Simulation summary

Cd2Mg2S3Se in Cm, monoclinic | optB88-vdW (remark: doubtful: it includes the strain energy of another functional's geometry) | formation energy from the elements -1.14 eV atom⁻¹
Ba4Zn2As3P in Cm | DFT-PBEsol | shear sound speed (polycrystalline) 1.985 km s⁻¹ | Debye characteristic temperature from elastic data 214.4 K